Simulation summary

At the PBEsol level, hexagonal CsZnP (P63/mmc, no. 194) (remark: doubtful: two programs disagree under PBEsol) shows a directionally averaged lattice thermal conductivity κ_L at 300 K of 3.711 W/mK, a phonon thermal conductivity κ_ph in the plane normal to c at 300 K of 4.732 W/mK, a phonon thermal conductivity along the c-axis at 300 K of 1.670 W/mK and an isotropic average of the lattice thermal conductivity tensor at 300 K in the absence of isotopic disorder of 3.827 W/mK.

At the PET-MAD-S 1.6 (machine-learned potential) level, trigonal Zn6Se5Te (P3m1, no. 156) shows a directionally averaged lattice thermal conductivity κ_L at 300 K of 12.68 W/mK, a phonon thermal conductivity κ_ph in the plane normal to c at 300 K of 13.64 W/mK, a phonon thermal conductivity along the c-axis at 300 K of 10.77 W/mK and an isotropic average of the lattice thermal conductivity tensor at 300 K in the absence of isotopic disorder of 13.37 W/mK.

According to r²SCAN, zinc-blende gallium(III) antimonide (F-43m, no. 216) has a directionally averaged lattice thermal conductivity κ_L at 300 K of 37.39 W/mK and an isotropic average of the lattice thermal conductivity tensor at 300 K in the absence of isotopic disorder of 38.36 W/mK. In the lab, it shows a thermal conductivity of 33 W/(m K) (zincblende, 298 K).

According to PET-MAD-S 1.6+D3(BJ) (machine-learned potential), tetragonal ordered Mg0.6Zn0.4O (I4/mmm, no. 139) (under +5.4% shear between [001] and [100]) has a directionally averaged lattice thermal conductivity κ_L at 300 K of 13.28 W/mK, a phonon thermal conductivity κ_ph in the plane normal to c at 300 K of 15.23 W/mK and an isotropic average of the lattice thermal conductivity tensor at 300 K in the absence of isotopic disorder of 13.63 W/mK.

At the PBEsol level, tetragonal AgTl3As2Se2 (P-4m2, no. 115) (remark: doubtful: two programs disagree under PBEsol) shows a directionally averaged lattice thermal conductivity κ_L at 300 K of 2.506 W/mK, a phonon thermal conductivity κ_ph in the plane normal to c at 300 K of 2.764 W/mK, a phonon thermal conductivity along the c-axis at 300 K of 1.988 W/mK and an isotropic average of the lattice thermal conductivity tensor at 300 K in the absence of isotopic disorder of 2.512 W/mK.

According to PET-OMat-S (machine-learned potential), hexagonal cadmium(II) selenide has a directionally averaged lattice thermal conductivity κ_L at 300 K of 8.505 W/mK, a phonon thermal conductivity κ_ph in the plane normal to c at 300 K of 8.103 W/mK, a phonon thermal conductivity along the c-axis at 300 K of 9.308 W/mK and an isotropic average of the lattice thermal conductivity tensor at 300 K in the absence of isotopic disorder of 8.686 W/mK. Experiment gives it a thermal conductivity of 0.09 W/(cm K) (wurtzite, 300 K), a thermal conductivity of 6.2 W/(m K) (hexagonal, point group 6mm, single crystal, in the basal plane, 293 K) and a thermal conductivity of 6.9 W/(m K) (hexagonal, point group 6mm, single crystal, along c, 293 K).

At the PET-OMAD-S (machine-learned potential) level, tetragonal aluminum monophosphide (P42/mnm, no. 136) (+1.5% uniaxial strain parallel to [001]) shows a directionally averaged lattice thermal conductivity κ_L at 300 K of 37.95 W/mK, a phonon thermal conductivity κ_ph in the plane normal to c at 300 K of 32.77 W/mK, a phonon thermal conductivity along the c-axis at 300 K of 48.33 W/mK and an isotropic average of the lattice thermal conductivity tensor at 300 K in the absence of isotopic disorder of 37.95 W/mK. Experimentally, unstrained AlP (zincblende, F-43m) has a thermal conductivity of 0.9 W/(cm K).

At the PET-MAD-S 1.6 (machine-learned potential) level, rock-salt gallium mononitride (Fm-3m, no. 225) (+1% uniaxial strain parallel to [001]) shows a directionally averaged lattice thermal conductivity κ_L at 300 K of 11.02 W/mK, a phonon thermal conductivity κ_ph in the plane normal to c at 300 K of 11.18 W/mK, a phonon thermal conductivity along the c-axis at 300 K of 10.70 W/mK and an isotropic average of the lattice thermal conductivity tensor at 300 K in the absence of isotopic disorder of 11.08 W/mK. Experiment gives GaN (P63mc) a thermal conductivity of 2 W/(cm K) (single crystal, 1e+18 carriers per cm³, in the basal plane, 298 K, n-type, laser flash). Experiment gives unstrained GaN (P63mc) a thermal conductivity of 2 W/(cm K) (300 K) and a thermal conductivity of 200 W/(m K) (along c).

At the r²SCAN level, wurtzite zinc(II) sulfide (P63mc, no. 186) (+1% isotropic strain within the (10-10) plane) shows a directionally averaged lattice thermal conductivity κ_L at 300 K of 33.73 W/mK, a phonon thermal conductivity κ_ph in the plane normal to c at 300 K of 33.06 W/mK, a phonon thermal conductivity along the c-axis at 300 K of 35.07 W/mK and an isotropic average of the lattice thermal conductivity tensor at 300 K in the absence of isotopic disorder of 36.72 W/mK. Experiment gives unstrained ZnS (sphalerite, F-43m) a thermal conductivity of 26.6 W/(m K). Experiment gives unstrained ZnS (wurtzite, P63mc) a thermal conductivity of 27 W/(m K) (in the basal plane). Experiment gives unstrained ZnS (zincblende, F-43m) a thermal conductivity of 26.4 W/(m K) (273 K, mineral).

According to PBEsol, Zn2SO (P-4m2) (remark: doubtful) has a directionally averaged lattice thermal conductivity κ_L at 300 K of 17.24 W/mK.

According to PET-OMat-S (machine-learned potential), Al2O3 (Cmc21) has a directionally averaged lattice thermal conductivity κ_L at 300 K of 29.47 W/mK and an isotropic average of the lattice thermal conductivity tensor at 300 K in the absence of isotopic disorder of 29.53 W/mK. Experiment gives Al2O3 (α, R-3c) a thermal conductivity of 30 W/(m K) (298 K).

According to PBEsol, cubic ordered CdSe0.25S0.75 (P-43m, no. 215) has a directionally averaged lattice thermal conductivity κ_L at 300 K of 9.951 W/mK and an isotropic average of the lattice thermal conductivity tensor at 300 K in the absence of isotopic disorder of 10.26 W/mK.

At the PET-OMat-S+D3(BJ) (machine-learned potential) level, Al4P2AsSb (Amm2) (-1.5% biaxial strain in the (001) plane) shows a directionally averaged lattice thermal conductivity κ_L at 300 K of 24.87 W/mK and an isotropic average of the lattice thermal conductivity tensor at 300 K in the absence of isotopic disorder of 25.15 W/mK.

According to PET-OMat-S (machine-learned potential), tetragonal CdZn2S2Se (I-4m2, no. 119) (pressure: 1 GPa) has a directionally averaged lattice thermal conductivity κ_L at 300 K of 12.38 W/mK, a phonon thermal conductivity κ_ph in the plane normal to c at 300 K of 13.32 W/mK and an isotropic average of the lattice thermal conductivity tensor at 300 K in the absence of isotopic disorder of 12.90 W/mK.

At the PBEsol level, rhombohedral Pb3Ge4 (R-3m, no. 166) (remark: doubtful; metallic, and in good metals electrons carry most of the heat; the lattice part leaves out scattering by electrons, so may be too high) shows a directionally averaged lattice thermal conductivity κ_L at 300 K of 4.315 W/mK, a phonon thermal conductivity κ_ph in the plane normal to c at 300 K of 4.792 W/mK, a phonon thermal conductivity along the c-axis at 300 K of 3.360 W/mK and an isotropic average of the lattice thermal conductivity tensor at 300 K in the absence of isotopic disorder of 4.384 W/mK.

At the r²SCAN level, tetragonal MgZn2O3 (I-4m2, no. 119) (pressure: 2 GPa) shows a directionally averaged lattice thermal conductivity κ_L at 300 K of 33.34 W/mK, a phonon thermal conductivity κ_ph in the plane normal to c at 300 K of 36.99 W/mK and an isotropic average of the lattice thermal conductivity tensor at 300 K in the absence of isotopic disorder of 36.21 W/mK.